Formula & Symmetry & observed & Theory & Aggregate shear-wave velocity VS [km s⁻¹] & Debye characteristic temperature from elastic data [K] \\
\hline
Mg₂ThS₄ (magnesium thorium sulfide) & Cmmm & - & DFT (PBEsol) & 2.482 & 292.5 \\
BaSr₃Mg₂As₂P₂ & Cm & - & PET-OMAD-S (machine-learned potential) & 2.516 & 273.4 \\
PbZn3TeSe2S & Pm & - & MACE-MPA-0 (machine-learned potential) & 1.425 & 158.9 \\
VW intermetallic & Cmme & - & DFT (PBEsol) & 2.847 & 389.9 \\
Co₂NiCdN (cobalt nickel cadmium nitride) & P4/mmm & - & DFT (PBEsol) & 3.081 & 463.4 \\
RbVOBrCl₃ & P1 & - & DFT (r2SCAN) & 1.310 & 145.1 \\
In₂AlP₂As & I4̄m2 & - & DFT (PBEsol) & 2.733 & 313.0 \\
ZrTi2Nb6 & Fmmm & - & PET-OMat-S (machine-learned potential) & 1.287 & 164.9 \\
aluminum niobate & P2₁/c & - & DFT (PBEsol) & 4.803 & 730.9 \\
LaGd2In3 & P4/mmm & - & DFT (PBEsol) & 1.865 & 207.1 \\
MgTaPt₂ intermetallic & P4/mmm & - & DFT (r2SCAN) & 2.447 & 323.1 \\
LaLu3N2Se2F2 & Cm & - & PET-MAD-S 1.6 (machine-learned potential) & 2.118 & 264.1 \\
BaTi2O5 & Pmmn & - & DFT (PBEsol) & 2.977 & 400.5 \\
Mg₃ZnGe₄As₈ & P1 & - & PET-OMat-S (machine-learned potential) & 2.521 & 285.6 \\
Mg₂Cd₄SeSTe₄ & C2 & - & PET-OMAD-S (machine-learned potential) & 1.482 & 164.9 \\
rock-salt cesium bromide & - & CsBr (CsCl structure, Pm-3m): transverse speed of sound = 1.393 km/s (polycrystal, derived from elastic constants and density, VRH average), Debye temperature = 136.6 K (300 K, from elastic constants, Hill average of single-crystal constants) & DFT (r2SCAN) & 1.223 & 111.3 \\
KRbH₂I₄ & I422 & - & BEEF-vdW & 1.169 & 114.1 \\
Sr4PbTe3Se2 & Cm & - & MACE-MPA-0 (machine-learned potential) & 2.091 & 211.4 \\
Mg6TeS5 & P31m & - & DFT (PBEsol) & 2.552 & 296.5 \\
Pt4Sn3SiS4 & P1 & - & PET-MAD-S 1.6 (machine-learned potential) & 2.701 & 336.0 \\
Na₅LiTePo₂ & Imm2 & - & PET-MAD-S 1.6 (machine-learned potential) & 1.638 & 170.8 \\
TaAl intermetallic & Cmmm & - & DFT (PBEsol) & 2.572 & 337.6 \\
BaCoPtP₂ (barium cobalt platinum phosphide) & I4̄m2 & - & hybrid DFT (HSE06) & 2.415 & 293.7 \\
SrCaRu4P4 & Cmmm & - & DFT-LDA & 3.499 & 455.5 \\